Calculated properties

Task: estimate the r2SCAN result for a substitutional silicon impurity at the tin site in AuSnSb2 in No. 122 (substituted fraction x = 1/8).
Answer: ΔE_sub 0.43 eV

Task: estimate the HSE06 result for a substitutional tellurium impurity at the sulfur site (site 4 of 7) in Mg2Zn6S7Se in No. 156 (substituted fraction x = 1/21).
Answer: ΔE_sub 1.01 eV

Task: estimate the PBEsol+D3(BJ) result for a substitutional tin impurity at the bismuth site (site 1 of 4) in BiBr in No. 2 (substituted fraction x = 1/16) (remark: doubtful: it relaxed to a cell whose proportions differ from the given one's by over 8%).
Answer: ΔE_sub 0.07 eV

Q: What does PBEsol give for a substitutional tellurium impurity at the antimony site in Al2AsSb in No. 166 (substituted fraction x = 1/13) (remark: doubtful)?
A: The ΔE_sub is -0.51 eV.

Q: What does PBEsol give for Al substituting for C (site 1 of 2) in Y2C3N6 in C2/m (1 in 9)?
A: The ΔE_sub is 1.89 eV.

Q: What does HSE06 give for Hg substituting for In in InAl3As2Sb2 in Cm (1 in 4) (remark: doubtful: it includes the strain energy of another functional's geometry)?
A: The ΔE_sub is 1.33 eV.

Q: What does r2SCAN+SOC give for a substitutional niobium impurity at the molybdenum site (site 2 of 2) in Mo2Ir5Pt in No. 38 (substituted fraction x = 1/8) (remark: doubtful: it includes the strain energy of another functional's geometry)?
A: The ΔE_sub is -1.37 eV.

Q: What does r2SCAN+SOC give for a substitutional aluminum impurity at the gallium site (4-fold site) in BaAu2Ga2 in No. 129 (substituted fraction x = 1/16) (remark: doubtful: it includes the strain energy of another functional's geometry)?
A: The ΔE_sub is -0.06 eV.

Q: What does HSE06 give for Si substituting for Al in MgInAlSe4 in I-4 (1 in 8) (remark: doubtful: it includes the strain energy of another functional's geometry)?
A: The ΔE_sub is 2.91 eV.

Task: estimate the HSE06 result for In substituting for Au in Y5Rh2Au in Fmmm (1 in 4).
Answer: ΔE_sub 0.45 eV

Task: estimate the PET-MAD-S 1.6 (machine-learned potential) result for a substitutional phosphorus impurity at the nitrogen site (next to 6 Nb) in ZrNb3N4 in No. 187 (substituted fraction x = 1/16).
Answer: ΔE_sub 3.30 eV

Q: What does HSE06 give for a substitutional zinc impurity at the platinum site (site 3 of 4) in Pt9AlSn2 in No. 123 (substituted fraction x = 1/36)?
A: The ΔE_sub is -0.18 eV.

Q: What does PBEsol give for a substitutional oxygen impurity at the nitrogen site (site 2 of 4) in InGa3Al2N6 in No. 25 (substituted fraction x = 1/12)?
A: The ΔE_sub is -1.37 eV.

Task: estimate the r2SCAN+D3(BJ)+SOC result for Si substituting for Al in Sc6Al2CO in Fm-3m (1 in 8).
Answer: ΔE_sub -0.28 eV

Task: estimate the OFR2 result for a substitutional silver impurity at the iridium site in Nb6IrNi in No. 200 (substituted fraction x = 1/4) (remark: doubtful: it includes the strain energy of another functional's geometry).
Answer: ΔE_sub 2.76 eV

Q: What does HSE06 give for a substitutional rhodium impurity at the copper site in BaCu2O2 in No. 141 (substituted fraction x = 1/12)?
A: The ΔE_sub is 1.29 eV.

Q: What does TM give for O substituting for N (site 3 of 3) in TaNbCN in P3m1 (1 in 12) (remark: doubtful: it includes the strain energy of another functional's geometry)?
A: The ΔE_sub is -1.17 eV.

Q: What does BLYP give for a substitutional fluorine impurity at the oxygen site (site 14 of 15) in Ti8O15 in No. 2 (substituted fraction x = 1/30) (remark: doubtful: it includes the strain energy of another functional's geometry)?
A: The ΔE_sub is -0.08 eV.

Task: estimate the PBEsol result for a substitutional zirconium impurity at the titanium site (3-fold site) in Ti3C2Si MAX phase (substituted fraction x = 1/24).
Answer: ΔE_sub 0.39 eV

Task: estimate the PBEsol result for a substitutional nickel impurity at the aluminum site in fluorite-type AuAl2 (substituted fraction x = 1/16).
Answer: ΔE_sub 1.29 eV

Q: What does LDA give for a substitutional aluminum impurity at the indium site (4-fold site) in In2Te3 in No. 1 (substituted fraction x = 1/14) (remark: doubtful: it includes the strain energy of another functional's geometry)?
A: The ΔE_sub is -0.36 eV.

Task: estimate the BEEF-vdW result for a substitutional titanium impurity at the scandium site (11-fold site) in Sc4Pt2Zn in No. 166 (substituted fraction x = 1/16).
Answer: ΔE_sub 0.94 eV

Task: estimate the LDA result for a substitutional gallium impurity at the mercury site in BaHg2 in No. 74 (substituted fraction x = 1/16) (remark: doubtful: it includes the strain energy of another functional's geometry).
Answer: ΔE_sub -0.70 eV

Task: estimate the HSE06 result for a substitutional silver impurity at the palladium site (site 1 of 2) in D022 NbPd3 (substituted fraction x = 1/27).
Answer: ΔE_sub 1.22 eV

Task: estimate the PBEsol result for Cd substituting for Nb in NbAs in I41md (1 in 18) (remark: doubtful).
Answer: ΔE_sub 3.43 eV

Q: What does HSE06 give for Pb substituting for In in Mg7In2Ga2 in C2/m (1 in 6) (remark: doubtful: it includes the strain energy of another functional's geometry)?
A: The ΔE_sub is 0.15 eV.

Task: estimate the PBEsol result for P substituting for O (site 6 of 7) in PbZr3O7 in P21/m (1 in 28).
Answer: ΔE_sub 7.79 eV

Task: estimate the r2SCAN result for a substitutional nickel impurity at the gold site (next to 7 In and 1 Sb) in Au3In4Sb2 in No. 156 (substituted fraction x = 1/12).
Answer: ΔE_sub 0.09 eV

Q: What does r2SCAN give for a substitutional lead impurity at the strontium site in Sr2AuBiO6 in No. 12 (substituted fraction x = 1/10)?
A: The ΔE_sub is 4.25 eV.

Task: estimate the PBEsol result for a substitutional tellurium impurity at the sulfur site (next to 4 Cd) in CdHgSSe in No. 156 (substituted fraction x = 1/9).
Answer: ΔE_sub 0.58 eV

Task: estimate the AM05 result for a substitutional silicon impurity at the phosphorus site (next to 4 Al) in In2Al5P3As4 in No. 160 (substituted fraction x = 1/9) (remark: doubtful: it includes the strain energy of another functional's geometry).
Answer: ΔE_sub 2.29 eV

Q: What does r2SCAN give for a substitutional germanium impurity at the aluminum site (site 3 of 4) in Ga3Al4As2Sb5 in No. 1 (substituted fraction x = 1/8)?
A: The ΔE_sub is 1.47 eV.